First-principles data

rev-vdW-DF2 gives H adatom on Ir(211) already carrying 5.5 O atoms/nm² (surface cell area 1.09 nm²) a q_Bader(ads) of -0.10 e, an adsorbate-induced work function change of 0.02 eV and a highest unscaled harmonic adsorbate frequency ω_max of 1454 1/cm. rev-vdW-DF2 gives Cu(P(CH3)3)(acac) adsorbed on Al-terminated θ-CuAl2(001) precovered with 5.5 C2H5 per nm² (1.83 nm² cell, acac: acetylacetonate) (remark: the surface itself rearranges; an adsorbed state may be short-lived; it may split as it lands) a q_Bader(ads) of 0.04 e, an adsorbate-induced work function change of -0.18 eV and a highest unscaled harmonic adsorbate frequency ω_max of 3095 1/cm. rev-vdW-DF2 gives CH2C(CH)CH2 adsorbed on Al/Ru-terminated RuAl(110) a q_Bader(ads) of -1.02 e, a Δφ on adsorption at 1.01 nm² per adsorbate of -0.45 eV and a highest unscaled harmonic adsorbate frequency ω_max of 3089 1/cm. rev-vdW-DF2 predicts that CO adsorbed on the AlCl-precovered (6.6 nm⁻²), Al/Co-terminated CoAl(110) surface (surface cell area 0.91 nm²) has a q_Bader(ads) of -0.35 e, an adsorbate-induced work function change of 0.06 eV and a highest unscaled harmonic adsorbate frequency ω_max of 1929 1/cm. rev-vdW-DF2 predicts that MoO2F2 on the (110) surface of molybdenum precovered with 10.7 silicon atoms per nm² (surface cell area 1.12 nm²) (remark: the surface itself rearranges; an adsorbed state may be short-lived) has a q_Bader(ads) of -1.91 e, an adsorbate-induced work function change of 0.45 eV and a highest unscaled harmonic adsorbate frequency ω_max of 666 1/cm. r2SCAN+rVV10 gives SiF4 on unpassivated, bare Ta(110) (molecularly adsorbed at 0.81 per nm²) (remark: at best metastable, as a reacted form is lower in r2SCAN+rVV10) a total Bader charge summed over the adsorbate atoms, net of nuclear charge of -1.27 e and a work function shift upon adsorption of 0.19 eV. rev-vdW-DF2 gives Ni(acac)2 adsorbed on Al/Ni-terminated NiAl(110) precovered with 3.0 C2H5 per nm² (1.64 nm² cell, acac: acetylacetonate) a q_Bader(ads) of -0.90 e, an adsorbate-induced work function change of -0.58 eV and a highest unscaled harmonic adsorbate frequency ω_max of 3103 1/cm. r2SCAN+rVV10 predicts that HI/m-HfO2(-111) (clean surface) (molecularly adsorbed at 0.76 per nm²) (remark: at best metastable, as a reacted form is lower in r2SCAN+rVV10) has a total Bader charge summed over the adsorbate atoms, net of nuclear charge of 0.04 e and an adsorption-induced vacuum level shift of -0.27 eV. r2SCAN+rVV10 gives XeF2 on bare C-type (bixbyite) Y2O3(111) (molecularly adsorbed at 0.52 per nm²) (remark: at best metastable, as a reacted form is lower in r2SCAN+rVV10) a total Bader charge summed over the adsorbate atoms, net of nuclear charge of -0.07 e and an adsorption-induced vacuum level shift of 0.07 eV. r2SCAN+rVV10 predicts that azabenzene on bare TiC(100) (molecularly adsorbed at 0.82 per nm²) has a total Bader charge summed over the adsorbate atoms, net of nuclear charge of 0.00 e and a work function shift upon adsorption of -1.04 eV. rev-vdW-DF2 predicts that atomic Si adsorbed on Ni-terminated δ-Ni2Si(100) (axes b < a < c) precovered with 15.3 Si per nm² (1.05 nm² cell) has a q_Bader(ads) of 0.09 e, an adsorbate-induced work function change of -0.17 eV and a highest unscaled harmonic adsorbate frequency ω_max of 294 1/cm. rev-vdW-DF2 predicts that SiH3SiH2SiH2 adsorbed on (112)-oriented, Si-terminated tetragonal WSi2 after predeposition of 9.6 Si atoms per nm² (surface cell area 1.24 nm²) (remark: the surface itself rearranges) has a q_Bader(ads) of 0.02 e, an adsorbate-induced work function change of -0.14 eV and a highest unscaled harmonic adsorbate frequency ω_max of 2136 1/cm. rev-vdW-DF2 predicts that a SiF2CH3 surface species on C54-TiSi2(131) with Si and Ti in the outermost layer (axis lengths a < b < c) has a q_Bader(ads) of -0.47 e, a Δφ on adsorption at 1.11 nm² per adsorbate of 0.11 eV and a highest unscaled harmonic adsorbate frequency ω_max of 3034 1/cm. rev-vdW-DF2 predicts that Rh(acac)2* on the Rh(100) surface (acac: acetylacetonate) has a q_Bader(ads) of -0.61 e, a Δφ on adsorption at 1.82 nm² per adsorbate of -0.84 eV and a highest unscaled harmonic adsorbate frequency ω_max of 3017 1/cm. r2SCAN+rVV10 predicts that HNMe2 adsorbed on fluorinated hexagonal La2O3(0001), with 15.0 F per nm² (molecularly adsorbed at 0.83 per nm²) (remark: one of several forms of this termination; the surface is metastable, as it has a lower form) has a total Bader charge summed over the adsorbate atoms, net of nuclear charge of 0.09 e and an adsorption-induced vacuum level shift of -0.72 eV. r2SCAN+rVV10 predicts that AlMe2(OiPr) adsorbed on bare Pd(111) (coverage 0.95 per nm², intact) (remark: partly dissociated, with a bond stretched by over 18%) has a total Bader charge summed over the adsorbate atoms, net of nuclear charge of 0.62 e and a work function shift upon adsorption of -0.89 eV. rev-vdW-DF2 gives Ru(CH3)Cp(CO)2 adsorbed on Ru(0001) precovered with 10.1 H per nm² (1.59 nm² cell) (remark: the search may have missed a lower arrangement of the layer) a q_Bader(ads) of -0.80 e, an adsorbate-induced work function change of -0.81 eV and a highest unscaled harmonic adsorbate frequency ω_max of 3166 1/cm. rev-vdW-DF2 predicts that SiH2CH3/RhSi(011) (MnP-type, b < a < c setting, Si-terminated) with 8.8 Cl/nm² preadsorbed (surface cell area 1.58 nm²) has a q_Bader(ads) of 0.40 e, an adsorbate-induced work function change of -0.24 eV and a highest unscaled harmonic adsorbate frequency ω_max of 3083 1/cm. r2SCAN+rVV10 gives RuO4 adsorbed on the hydroxylated (010) surface of β-Ga2O3 bearing 5.8 terminal OH/nm² and 5.8 bridging OH/nm² (molecularly adsorbed at 0.73 per nm²) a total Bader charge summed over the adsorbate atoms, net of nuclear charge of -0.09 e and an adsorption-induced vacuum level shift of 0.21 eV. r2SCAN+rVV10 gives HNMe2 adsorbed on fluorinated rutile GeO2(110), with 5.6 terminal F and 5.6 bridging F per nm² (molecularly adsorbed at 0.93 per nm²) (remark: the gap nearly closes, so it's sensitive to the cell and method) a total Bader charge summed over the adsorbate atoms, net of nuclear charge of 0.43 e, an adsorption-induced vacuum level shift of -1.70 eV and a modulus of the adsorbate's Hirshfeld-projected spin magnetic moment of 0.40 μB. rev-vdW-DF2 predicts that AlClI3 on Al-terminated ZrAl3(110) with the ZrAl₃-type (D0₂₃) structure (remark: some starts fell apart, so it may be short-lived) has a q_Bader(ads) of -0.76 e, a Δφ on adsorption at 1.47 nm² per adsorbate of 0.51 eV and a highest unscaled harmonic adsorbate frequency ω_max of 511 1/cm. r2SCAN+rVV10 gives SiH3(NiPr2) adsorbed on an α-cristobalite SiO2(101) slab carrying 4.9 F per nm² (molecularly adsorbed at 0.61 per nm²) a total Bader charge summed over the adsorbate atoms, net of nuclear charge of 0.04 e and an adsorption-induced vacuum level shift of -0.15 eV. rev-vdW-DF2 predicts that HI adsorbed on Si-terminated Mo3Si(110) precovered with 6.7 I per nm² (1.35 nm² cell) has a q_Bader(ads) of -0.05 e, an adsorbate-induced work function change of 0.20 eV and a highest unscaled harmonic adsorbate frequency ω_max of 1880 1/cm. rev-vdW-DF2 gives Co(acac)2 adsorbed on Si-terminated CoSi2(111) precovered with 6.1 Co per nm² (1.49 nm² cell, acac: acetylacetonate) a q_Bader(ads) of -0.61 e, an adsorbate-induced work function change of -0.78 eV and a highest unscaled harmonic adsorbate frequency ω_max of 3111 1/cm.